(110)-oriented tungsten with 4.7 × 10¹⁴ chlorine atoms/cm² added to its bare surface, recoil ejection of W from the surface, W kicked along the outward surface normal with 13.31 eV, bonded by 10 W-W and 2 W-Cl bonds, 1.83 Å beneath the topmost atom, 0.85 nm² supercell, T = 0 K, single trajectory | r²SCAN molecular dynamics | normal translational energy E$_n$ of W at time 15.08 fs 11.56 eV | normal translational energy E$_n$ of W at time 31.74 fs 8.09 eV | normal translational energy E$_n$ of W at time 47.96 fs 6.27 eV | normal translational energy E$_n$ of W at time 70.16 fs 4.68 eV | normal translational energy E$_n$ of W at time 95.94 fs 3.25 eV | normal translational energy E$_n$ of W at time 122.73 fs 2.26 eV